When half-Heusler MgNiSb [F-43m, No. 216] (crystal structure from r2SCAN) is calculated with LAK + Boltzmann transport with a constant relaxation time (remark: the same calculation in r2SCAN missed its lab check on Hall coefficients for a constant mean free path), the ordinary R_H at 295 K (low-field limit, negative if electron-like) is 1.83 ×10⁻¹⁰ m³/C. We ran DFT-r2SCAN on an O atom (bonded to 1 In, 1 Ga and 1 Zn at 1.85 to 2.08 Å) in low-density a-InGaZnO4 model with ρ = 5.24 g·cm⁻³ (pristine, quenched model 8) (remark: such values missed their lab check; a learned potential made the glass) and found that its ¹⁷O QCC (C_Q) is 4.75 MHz and its quadrupolar asymmetry parameter η_Q is 0.45. We ran PBE0-D3(BJ)//ωB97X-D3(BJ) on the gas-phase dissociative electron attachment e⁻ + YH(OEt)2 → YH(OEt) + OEt⁻ (remark: not checked against measurements) and found that its thermochemical reaction threshold ΔE(0 K) is 3.20 eV. When Li dissolved interstitially in a-SiCN:H with 21% H (charge: +1, configurational average over supercells) is calculated with HSE06 on r2SCAN geometries (remark: not checked against measurements; the glass is a bond-switching model; the guest binds to a flaw of the glass in some cells), the E_m (10 Å, from lowest-energy site) is 1.38 eV. We ran r2SCAN-D4//ωB97X-D3(BJ) on the loss of N2 from AgCl(N2) to give AgCl in the gas phase (remark: not checked against measurements) and found that its D_0 is 0.69 eV. When a surface N atom (bonded to 2 H and Si, and to Ga of the adsorbate; donating an H bond to N; level with the adsorbate-free surface's top heavy atom) beside intact adsorbed GaEt3 on β-Si3N4(0001) slab terminated by 6.0 NH2 and 6.0 NH per square nanometer of surface (areal coverage of 0.67 per square nanometer) is calculated with HSE06 ΔSCF on r2SCAN+rVV10 geometries (remark: its lab check passed, but had no case like this), the N 1s core-electron binding energy (CEBE) from the adsorbate-free substrate's vacuum level on a scale anchored to one measured line is 402.52 eV and the N 1s chemical shift referenced to the substrate's own N 1s line is 2.08 eV. When an O atom (bonded to 2 In and 2 Zn; 3.30 Å from the defect) at an O vacancy (charge +2; the missing O was bonded to 2 In and 2 Zn; nearest metals Zn at 2.3 Å, In at 2.5 Å, Zn at 2.6 Å, In at 3.1 Å and In at 3.3 Å) in amorphous indium gallium zinc oxide with an atomic ratio of In:Ga:Zn = 4:2:3 is calculated with LAK on r2SCAN geometries (remark: such values missed their lab check; a learned potential made the glass), the ¹⁷O QCC (C_Q) is -1.37 MHz. When the elementary step SiHF* + * → SiF* + H* on Rh(111) is calculated with rev-vdW-DF2 (remark: not checked against measurements), the reaction energy E_rxn, non-interacting separate adsorbates is -0.93 eV. When a surface O atom (bonded to 3 Hf, and to Si of the adsorbate; 1.0 Å below the adsorbate-free surface's top heavy atom) beside the adsorbed product of the step O-H* + Si(nPr)Cl3 → O-Si(nPr)Cl2* + HCl on OH-terminated m-HfO2(-111) (terminal OH: 2.3 nm⁻², bridging OH: 2.3 nm⁻²) (areal coverage of 0.76 per square nanometer) is calculated with r2SCAN ΔSCF on r2SCAN+rVV10 geometries (remark: its lab check passed, but had no case like this; the product may have lower forms), the O 1s core-electron binding energy (CEBE) from the adsorbate-free substrate's vacuum level on a scale anchored to one measured line is 535.72 eV, the O 1s chemical shift referenced to the substrate's own O 1s line is 0.51 eV, the ΔBE_initial(O 1s) vs. substrate peak is 0.25 eV and the O 1s XPS shift due to final-state effects, measured from the substrate's own peak is 0.26 eV. We ran harmonic transition-state theory on r2SCAN+rVV10//rev-vdW-DF2 on the step c-[CH(SiI)CHCHCHCH](ad) → c-[CH(Si)CHCHCHCH](ad) + I(ad) on the Si-terminated (011) facet of MnP-structured RhSi (b < a < c) (remark: the same calculation in rev-vdW-DF2 missed its lab check on barriers; the saddle has no imaginary mode on a rigid slab) and found that its log10 of the rate constant of the forward reaction in s⁻¹ at 200 °C is 7.3, its log10 of the rate constant of the forward reaction in s⁻¹ at 300 °C is 8.2, its log10 of the rate constant of the forward reaction in s⁻¹ at 400 °C is 8.8 and its log10 of the reverse rate constant in s⁻¹ at 300 °C, per site at unit coverages is 11.6. We ran LAK + Boltzmann transport with a constant mean free path on CrB-type YGe [Cmcm] (r2SCAN structure, axes c < a < b) (remark: the same calculation in r2SCAN missed its lab check; a component's sign depends on the scattering that is assumed; so anisotropic that a polycrystal's value can lie far from the mean) and found that its 295 K ordinary Hall coeff. (low field, B along a, − for electrons, + for holes) is 0.006 ×10⁻¹⁰ m³/C, its ordinary R_H at 295 K (H ∥ b, low-field limit, negative if electron-like) is 2.41 ×10⁻¹⁰ m³/C, its weak-field ordinary Hall constant at 295 K for a c-axis field (positive if hole-like) is 6.00 ×10⁻¹⁰ m³/C and its ordinary R_H at 295 K (low-field limit, directional average, negative if electron-like) is 2.81 ×10⁻¹⁰ m³/C. We ran r2SCAN-D4//PBE0-D3(BJ) on the gas-phase reaction SiH2(NHtBu)2 + HF → SiHF(NHtBu)2 + H2 and found that its reaction enthalpy at 298 K is -156.5 kJ/mol. We ran ωB97M-V/SMD//B3LYP-D4 on aqueous SiH2-SiH2 in the ring SiH2(SiH2)3 (prior to attack on the bond marked by the dash) and found that its WBI of the Si–Si bond to the leaving group is 1, its intrinsic atomic orbital partial charge on the central silicon atom is 0.22 e, its charge of the departing Si atom in the intrinsic atomic orbital basis is 0.22 e, its highest occupied MO energy is -9.151 eV and its LUMO energy (may be a diffuse state) is 0.766 eV. When Al on Si's site next to a vacancy of C in 4H-SiC [P63mc] (4H polytype, charge +1, on the C site with 4 Si at 1.89 Å and the Si site with 4 C at 1.88 to 1.89 Å, atom: Al with 3 C at 1.93 Å, part of the defect) is calculated with HSE06 ΔSCF on r2SCAN geometries (remark: such values missed their lab check, which had only other elements), the ΔE_B(Al 2p) relative to Al_Si (q = -1) is 1.63 eV. When InMe3 adsorbed on Si(100)-(2×1), with one NH2 and one H on each dimer, and every NH2 on the same side of the row (molecularly adsorbed at 0.85 per nm²) is calculated with ωB97M-V//r2SCAN+rVV10 (remark: not checked against measurements), the adsorbate binding energy E_b (more negative = stronger binding) is -0.97 eV. When the bcc Mo(110)/O/bcc Mo(110) junction with 28.5 O atoms per nm² (layers listed bottom to top, close-packed directions aligned) is calculated with LDA + Landauer transport (remark: the same calculation in r2SCAN missed its lab check on sharp joins of pure metals; an idealized interface; its magnetic state is unsure; a lower structure may exist), the RA product is 5.70 fΩ m², the average reflection probability R is 87.3 % and the Landauer G/A is 0.1531 ×10¹⁵ S/m². We ran transition-state theory on r2SCAN+rVV10 on the reaction [CH3S]* + MoCl5 → Cl* + [CH3S]MoCl4* at a full inhibitor layer of methanethiol (bound by MeSH → CH3S* + ½ H2; 8.1 per nm²) on bare W(110) slab (at a gas pressure of 10 Pa, in a 1.48 nm² simulation cell) (remark: not checked against measurements; a lower path may exist; each molecule is taken to wait as the bound ion; from a constrained structure, not a true saddle; with estimated vibrations) and found that its log10 of the reaction probability per surface collision at 400 °C is -5.9. We ran RPBE on SiH4(ads) on clean Co(0001) (coverage 1.19 per nm², reacted: split into SiH3 (on Co) and H (on Co), 1 Si-H bond opened) (remark: the same calculation in r2SCAN+rVV10 missed its lab check) and found that its ΔE_ads, reactive, from the gas phase (exothermic < 0) is -1.33 eV. We ran ωB97M-V//ωB97X-D3(BJ) on bond cleavage in gaseous CrF2⁻ yielding CrF⁻ and a neutral F atom (remark: not checked against measurements) and found that its E_diss at 0 K is 5.75 eV. We ran HSE06 ΔSCF on r2SCAN geometries on an O atom (neighbours Zn at 1.98 Å (which has 4 O), Ga at 2.04 Å (5 O), In at 2.20 Å (5 O), Zn at 2.20 Å (5 O); 2.57 Å from the defect) at interstitial H (charge -1; as H on metal; nearest metals Zn at 1.8 Å, In at 1.8 Å, Ga at 2.6 Å, Zn at 2.9 Å and Zn at 3.0 Å) in amorphous In-Ga-Zn oxide (In:Ga:Zn = 1:3:2) (remark: not checked against measurements; a learned potential made the glass; usually not the lowest form at this charge; without the cell's charged background, about 0.2 eV higher per unit of positive charge) and found that its O 1s core-level shift (CLS) from the mean O binding energy in the pristine film is -1.14 eV. When Ir(PF3)4* → Ir(PF3)3* + PF3* on Al/Ir-terminated IrAl(110) is calculated with rev-vdW-DF2 (remark: this method puts whole depositions too far uphill), the reaction energy E_rxn, non-interacting separate adsorbates is -2.21 eV. When the reaction HF* + O* → OH* + F* on Ir(111) is calculated with harmonic transition-state theory on optB88-vdW//rev-vdW-DF2 (remark: the same calculation in rev-vdW-DF2 missed its lab check on barriers; a lower minimum than the products' lies just after the saddle), the log10 of the reverse rate constant in s⁻¹ at 300 °C, per site at unit coverages is 13.1. When a Si vacancy near the interface of SiO2 on Si(001) under 1.5% biaxial tension (2.1 Å into the Si from interface 1, at a site bonded to 4 Si) is calculated with HISS (remark: one site in one model; the defect moves or rebonds away from this site; includes a wider rearrangement of the stack; a lower state of another sort isn't counted; the same calculation in HSE06 missed its lab check), the effective correlation energy U (negative for negative-U behavior), charge state 0 is 0.90 eV and the effective correlation energy U (negative for negative-U behavior), charge state -1 is 0.31 eV. When a free-standing 4.05 nm thick (111) film of Au [Fm-3m] (17 atomic layers) is calculated with DFT-r2SCAN, the relaxed interlayer distance between layers 1 and 2 from the top is 2.410 Å, the relaxed interlayer distance between layers 2 and 3 from the top is 2.363 Å and the relaxed interlayer distance between layers 3 and 4 from the top is 2.363 Å. We ran HSE06 on r2SCAN geometries on H-doped InGaZnO4 (R3m, 2.78% of O sites substituted, 1.4×10²¹ cm⁻³) (crystal with Ga and Zn in separate layers, periodic array of neutral dopants, site beside 1 Ga and 3 Zn, at the undoped r2SCAN lattice, site symmetry m, no spin-orbit coupling) (remark: not checked against measurements) and found that its rms electron–impurity matrix element times supercell volume at momentum transfer 0.73 Å⁻¹, 1.51 eV from the band edge is 120 eV Å³. When a free-standing 1.27 nm thick (10-10) film of TaN [P-6m2] (10 atomic layers, unlike faces with the top one Ta-terminated, 300 K, current along [0001]) is calculated with RPBE on rescaled r2SCAN geometries (remark: not checked against measurements; a slightly lower magnetic state may exist), the ballistic-limit G/W (chemical potential shift Δμ = -0.2 eV) is 8.38 G₀/nm, the ballistic-limit G/W (chemical potential shift Δμ = -0.1 eV) is 7.39 G₀/nm, the ballistic-limit G/W (chemical potential shift Δμ = +0.1 eV) is 4.84 G₀/nm and the ballistic-limit G/W (chemical potential shift Δμ = +0.2 eV) is 4.31 G₀/nm. We ran r2SCAN-D4//ωB97X-D3(BJ) on the gas-phase ion-pair formation e⁻ + CuHF → CuF⁺ + H⁻ + e⁻ (remark: not checked against measurements) and found that its thermochemical reaction threshold ΔE(0 K) is 11.72 eV. We ran scalar-relativistic PBE0 on an isolated system of one neutral cobalt atom and one neutral bromine atom (zero of energy at infinitely separated atoms, lowest electronic state obtained) (remark: not checked against measurements) and found that its two-body interaction energy at 0.6 Å separation is 843.9 eV, its two-body interaction energy at 0.7 Å separation is 490.9 eV, its two-body interaction energy at 0.8 Å separation is 289.7 eV, its two-body interaction energy at 0.9 Å separation is 169.7 eV, its two-body interaction energy at 1 Å separation is 102.5 eV and its two-body interaction energy at 1.1 Å separation is 62.97 eV. We ran r2SCAN+rVV10//rev-vdW-DF2 on the bond scission step SiI3N(C(CH3)(NCH3))(CH3)* → SiI2N(C(CH3)(NCH3))(CH3)* + I* on the Si termination of NiSi2(111) (remark: not checked against measurements; a lower, chelated state may have been missed) and found that its reaction energy E_rxn, non-interacting separate adsorbates is -1.69 eV. When the band of the bend of OH bonded to Si (mixed with the motion of the slab's own bonds; one mode per cell) at the reacting site before the step O-MoCl4* + H2O → O-MoCl3(OH)* + HCl (earlier: MoCl5 binds at O-H and loses Cl as HCl) on α-cristobalite SiO2(101) with 4.9 single silanols per nm² (1.6 nm² cell) is calculated with DFT-PBEsol (remark: not checked against measurements), the infrared intensity per cell for polarization perpendicular to the surface is 15 km/mol. When the reaction Al(CH3)* + 2 F* → Al vacancy + AlF2(CH3)(g) at a top Al atom (originally bonded to 4 F and 2 O) on amorphous AlOF (after surface restructuring, in a cell of 1.39 nm²) is calculated with rev-vdW-DF2//r2SCAN+rVV10 (remark: not checked against measurements; one site of one small amorphous model), the desorption energy of the etching product is 4.24 eV. When the fcc Cu(111) / AlAu2-terminated P21/m AuAl(101) junction (stack order bottom → top, 11:2 coincidence-lattice match, strained by at most 2.1%, twist angle 7° between consecutive crystals' close-packed rows) is calculated with RPBE (remark: the same calculation in r2SCAN missed its lab check; an idealized interface), the work of adhesion between the lower Cu and the upper AuAl is 1.66 J/m^2.